the aqueous cleavage of the In-P bond of InCl2(H2O)-PH2 (a cluster model of InP) by H3PO4, 3 further explicit waters, etchant at 1 mol/L, a path on which the metal first binds the new group by LC-ωPBE-D3(BJ)/SMD//B3LYP-D4 (remark: this method missed its lab check; includes the metal's uptake of water; the metal may hold too few waters) -> relative Gibbs energy of the post-reaction complex (25 °C, separated reactants as zero) -8.6 kJ/mol
O interstitial in amorphous In-Ga-Zn-O (In:Ga:Zn = 2:3:1), site that forms a peroxide in charge state 0, with O–In bond lengths of 2.11 and 2.17 Å for one O and 2.12 and 2.12 Å for the other, EF at the CBM, referenced to ½O₂ by DD-PBE0 (remark: a learned potential made the glass; not checked against measurements, and a related check on crystals missed; one site in one model) -> E_f (q = 0) 1.30 eV, E_f (q = -2) -2.19 eV
a free-standing (001) film of 6 cation layers cut from polar orthorhombic (Pca21) Hf0.5Zr0.5O2, polar axis c, Hf and Zr in alternate planes, with 1 × (NH2⁻ added on the positive face and H⁺ added on the negative face) per 26 Å² cell by HSE06 on r²SCAN+rVV10 geometries (remark: not checked against measurements) -> surface formation energy (mean of both faces, relative to the crystal and free NH3 at 0 K) 1.37 J/m², E − E_ref (ref.: bulk monoclinic P21/c with isolated NH₃ at 0 K) 443.8 meV per cation, bulk energy of the parent phase with respect to monoclinic P21/c bulk 67.1 meV per cation
Fe-substituted polar orthorhombic HfO₂ with Fe on 12.5% of cation sites and 3.12% of the O sites vacant to compensate it, stress-free, single Hf₂₈Fe₄O₆₂ special quasirandom structure, lowest-barrier path found without constraints for polarization reversal in 32 formula units by HSE06 on r²SCAN+rVV10 geometries (remark: the saddle is unconfirmed) -> theoretical electronic band gap (at the transition state) 3.77 eV
4H-SiC (space group P6₃mc) in which Ga replaces 6.25% of the C atoms (3.0×10²¹ cm⁻³), periodic supercell, dopant charge state q = 0, h site next to 4 Si, undoped r2SCAN cell parameters, site point group 3m, SOC not included by LAK on r²SCAN geometries (remark: not checked against measurements; another form is close in energy, and other methods may prefer it; the valence band edge is ill-defined) -> theoretical mean energy of the majority-spin Ga p level in the gap (above the valence band edge) 0.50 eV, theoretical bottom of the majority-spin Ga p level in the gap (above the valence band edge) -0.79 eV, theoretical top of the majority-spin Ga p level in the gap (above the valence band edge) 1.24 eV, in-gap Ga p-level filling (majority spin) 100 %, share on Ga of the majority-spin Ga p level in the gap 33 %
Ga₂Se₃ analogue of monolayer α-In₂Se₃, at +1% biaxial strain, in a form that is polar, but stacked as AbBaC, on the polar form's lattice by r²SCAN+rVV10 (remark: not checked against measurements) -> energy measured from that of the polar configuration 6.57 meV per 5-atom cell
one Sc atom on free-standing monolayer 1H-NbS2 with two S vacancies, one in each face and as close as they can be, at the transition state for passing through by rev-vdW-DF2 -> perpendicular distance from the mid-plane of the sheet 0.84 Å, net Bader charge of Sc 1.61 e, Sc magnetic moment (Hirshfeld) 0.00 μB, N↑ − N↓ 0 μB, shortest Sc–S interatomic distance 2.41 Å, shortest Sc–Nb interatomic distance 3.02 Å
the Mo adatom on bcc Mo(111), ideal cut by PBEsol (remark: the same calculation in r2SCAN missed its lab check; this ideal face wouldn't be stable in equilibrium) -> Em 2.12 eV
gaseous SeEtCl, name: chloro(ethyl)selenium by ωB97M-V//ωB97X-D3(BJ) (remark: not checked against measurements) -> vertical IP 8.73 eV, IE_ad 8.63 eV, vertical electron affinity 0.00 eV, adiabatic electron affinity Eea 1.46 eV, vertical detachment energy of the anion 2.98 eV
amorphous indium gallium zinc oxide with an atomic ratio of In:Ga:Zn = 10:1:1, In atom (bonded to 4 O and 1 H; to 5 O without the defect; 2.23 Å from the defect) at an O vacancy holding two H (charge +2; as one H on metal and a hydroxyl; the missing O was bonded to 2 In, 1 Ga and 1 Zn; nearest metals In at 2.1 Å, Zn at 2.2 Å, In at 2.2 Å, Ga at 2.4 Å and Ga at 3.7 Å) by HSE06 on r²SCAN geometries (remark: such values missed their lab check, which had only other elements; a learned potential made the glass) -> ¹¹⁵In NQCC (C_Q) 283 MHz
amorphous In-Ga-Zn oxide (In:Ga:Zn = 3:1:2), 12 Ga atoms, defect-free, quenched sample 4 by HSE06 on r²SCAN geometries (remark: such values missed their lab check; a learned potential made the glass) -> mean abs(C_Q) of Ga-71 over all sites 17.0 MHz, mean absolute ⁷¹Ga C_Q of the 9 GaO4 sites 16.0 MHz, mean absolute ⁷¹Ga C_Q of the 3 GaO5 sites 20.0 MHz
cubic Y2O3 [Ia-3], interstitial O, charge 0, atom: Y with 7 O at 2.21 to 2.36 Å, 2.2 Å from the defect by r2SCAN -> net Bader charge on Y in the ground state 2.19 e, Y Bader charge variation ΔQ with respect to the perfect lattice -0.01 e
bare W(110), reaction SiPh(OMe)3 → SiPh(OMe)2* + OMe* (SiPh(OMe)3 = trimethoxy(phenyl)silane), 1.13 nm² cell by RPBE//r²SCAN+rVV10 (remark: not checked against measurements) -> E(adsorbed products) − E(separated reactants), with the surface annealed -1.35 eV
GaN(0001) with 75% of the surface Ga atoms terminated by NH₂ and 25% by NH₃, after replacement of 8.6 NH₂/nm² with F, in-plane supercell area: 1.05 nm2 by r²SCAN+rVV10 (remark: the polar slab has an unscreened field) -> Bader charge state (average net charge) of newly added F attached to 1 Ga -0.76 e, average F-Ga distance for added F with 1 bonded Ga neighbors 1.783 Å
AlCl* -> Al* + Cl* on Al/Rh-terminated RhAl (110) by harmonic transition-state theory on rev-vdW-DF2 (remark: this method missed its lab check on barriers) -> log10(k1/s⁻¹), forward step, T = 200 °C 2.5, log10(k1/s⁻¹), forward step, T = 300 °C 4.2, log10(k1/s⁻¹), forward step, T = 400 °C 5.4, log10 of the reverse rate coefficient in s⁻¹ per surface site at 300 °C, for unit coverages of the reacting species 11.4, log10 of the reaction probability per incident gas molecule at 300 °C 0.0
clean α-Al₂O₃(0001), O atom (bonded to H and C) of intact adsorbed acetic acid, adsorption density 0.73 nm⁻² by r²SCAN on r²SCAN+rVV10 geometries (remark: at best metastable, as a reacted form is lower) -> O Bader charge (ground state) -1.19 e
Mo/o-Hf₀.₅Zr₀.₅O₂/Mo stack in short circuit ((001)-oriented Pca2_1 film, (110)-oriented metal), 8 cation monolayers of ordered alloy strained -1% biaxially, misfit taken up by straining the bcc Mo, atomically abrupt interfaces, no domain walls, polarization referred to the cubic fluorite structure by RPBE on r²SCAN+rVV10 geometries (remark: not checked against measurements) -> out-of-plane E-field in the film (negative if depolarizing) 0.0 MV/cm
clean ruthenium (0001) surface, reaction MoCl5 → MoCl4* + Cl* (dissociative adsorption), 1.01 nm² simulation cell by rev-vdW-DF2//r²SCAN+rVV10 (remark: r2SCAN+rVV10 missed its lab check on barriers) -> ΔE‡ (from the adsorbed state) 0.15 eV, saddle-point energy relative to the separated reactants -5.07 eV
Pd₂BaSb₂ [No. 129], crystal structure from r2SCAN by r²SCAN+SOC + Boltzmann transport with a constant mean free path (remark: not checked against measurements) -> relative resistivity change in a transverse magnetic field (orbital effect, averaged over three axes, B times mean free path of 100 T nm) 3.4 %, relative resistivity change in a transverse magnetic field (orbital effect, averaged over three axes, B times mean free path of 1000 T nm) 64 %, orbital Δρ∥/ρ0 averaged over three axes at Bℓ = 100 T·nm 1.5 %, orbital Δρ∥/ρ0 averaged over three axes at Bℓ = 1000 T·nm 17 %
α-quartz SiO2 [P3221], vanadium (V, which isn't a vacancy) on Si's site, charge 0, spin 1/2, about C2 symmetry, nucleus: O with 2 Si at 1.61 to 1.62 Å, 3.55 Å from the atom with the most spin, mean of 2 alike by PBEsol on HSE06 geometries -> ¹⁷O Fermi contact term -1.30 MHz, uniaxial hyperfine constant b of the oxygen-17 nucleus (A∥ = a + 2b) -0.30 MHz, electric quadrupole interaction constant eQV_zz/h of O-17 -5.20 MHz, net unpaired spin inside the atomic Voronoi polyhedron 0.001 electrons
loss of one H atom from adsorbed CH₃C(CH₂)CH₃ to the surface, forming CH₃C(CH₂)CH₂* and H*, on Si-terminated Mo₃Si(110) by rev-vdW-DF2 (remark: not checked against measurements) -> energy of reaction with all species adsorbed separately -0.01 eV
H–Si(110) (every top-layer Si singly H-terminated), AsH3 adsorbed, 1.25 nm² periodic slab model by r²SCAN+rVV10 -> Δμ per cell on adsorption (positive for positive end outward) 0.04 e Å, ΔZPE for adsorption 0.02 eV, harmonic-limit adsorption entropy at 250 °C, 1 bar -108 J/(mol K)
β-Si3N4(0001) with 6.0 NH2 and 6.0 NH per nm², recoil ejection of H from the surface, kick along the outward normal to the H atom, which has 1 H-N bond to the surface and is outermost, 1.50 nm² cell at 0 K, one trajectory after a recoil of 5.363 eV by r²SCAN molecular dynamics -> normal component of the H kinetic energy after 1.82 fs 3.21 eV, normal component of the H kinetic energy after 4.51 fs 1.03 eV, normal component of the H kinetic energy after 8.9 fs 0.42 eV, normal component of the H kinetic energy after 15.69 fs 0.28 eV, normal component of the H kinetic energy after 23.26 fs 0.24 eV
MgO [Fm-3m], Rh on Mg's site by HSE06 -> ZPL for capture of a valence-band hole (initial charge state 0) 3.71 eV, Franck–Condon relaxation energy on hole trapping by the 0 charge state 1.54 eV, average phonon energy ⟨ħω⟩ for hole trapping at a defect of charge 0 69 meV, HR factor S, lower limit (h⁺ capture, charge state 0) 22.3, crossing-point barrier for nonradiative multiphonon hole capture by the center in charge state 0 0.76 eV, peak emission energy Eem for hole capture at charge 0 (if radiative) 2.16 eV
the gas-phase dissociative electron attachment e⁻ + GeCl3(NC4H8) → GeCl2(NC4H8)⁻ + Cl, ligand: pyrrolidino by B2GP-PLYP-D3(BJ)//ωB97X-D3(BJ) (remark: not checked against measurements) -> thermochemical onset at 0 K 0.78 eV
amorphous InGaZnO4, In atom (bonded to 5 O; to 6 O without the defect; 2.49 Å from the defect) at an O vacancy holding two H (charge 0; as two H on metals; the missing O was bonded to 1 In, 1 Ga and 1 Zn; nearest metals Ga at 1.9 Å, Zn at 2.3 Å, In at 2.5 Å, Ga at 2.8 Å and Ga at 3.1 Å) by HSE06 on r²SCAN geometries (remark: such values missed their lab check, which had only other elements; a learned potential made the glass; includes a lasting rearrangement of the glass) -> ¹¹⁵In NQCC (C_Q) 268 MHz
fluorinated monoclinic HfO₂(1̄11) with 18.3 × 10¹⁴ F atoms/cm², recoil ejection of F from the surface, F bonded to 2 Hf atoms of the slab and 0.78 Å lower than the highest atom, initial velocity along the outward normal, 1.31 nm² supercell, T = 0 K by r²SCAN+rVV10 on r²SCAN geometries (remark: not checked against measurements) -> neutral F removal energy at frozen geometry 7.34 eV
gas-phase oxidative addition of HCl to Co(CH₂CHCH₂)(CO)₂ to form CoH(CH₂CHCH₂)Cl(CO)₂ by ωB97M-V//ωB97X-D3(BJ) (remark: this method missed its lab check on transition metals' reaction enthalpies; a species has a lower, rearranged form; the path may end in a higher isomer of the product) -> ΔH_rxn at 298 K -45.9 kJ/mol, ΔG_rxn (100 °C, 1 bar) 11.6 kJ/mol, ΔG_rxn (200 °C, 1 bar) 27.1 kJ/mol, ΔG_rxn (300 °C, 1 bar) 42.4 kJ/mol, ΔG_rxn (400 °C, 1 bar) 57.7 kJ/mol
an isolated pair of neutral V and Zn atoms, lowest electronic state found, relative to the separate atoms by scalar-relativistic PBE0 (remark: not checked against measurements) -> interaction energy at a separation of 2 Å 1.220 eV, interaction energy at a separation of 2.2 Å 0.193 eV, interaction energy at a separation of 2.4 Å -0.241 eV
gas-phase dissociative ionization e⁻ + SnCl2(NMe2)2 → SnCl(NMe2)2⁺ + Cl + 2 e⁻ by r²SCAN-D4//ωB97X-D3(BJ) (remark: not checked against measurements; a ground state's spin is unsure) -> thermochemical onset at 0 K 10.62 eV
dissociative electron ionisation of an isolated RhH(CO)₂ molecule into RhH(CO)⁺, neutral CO and 2 outgoing electrons by B2GP-PLYP-D3(BJ)//ωB97X-D3(BJ) (remark: not checked against measurements) -> thermochemical onset at 0 K 10.05 eV
gas-phase reaction Mo(CO)5 + Si(NH2)4 → MoH(NHSi(NH2)3)(CO)5, second reactant: a molecular model of an amino group; surface modeled: silicon nitride by r²SCAN-D4//ωB97X-D3(BJ) (remark: not checked against measurements; the pair has a much lower bound form, so the molecule may stay on the site instead; the product's new H bridges the metal and a ligand's carbon) -> ΔH_rxn at 298 K 58.2 kJ/mol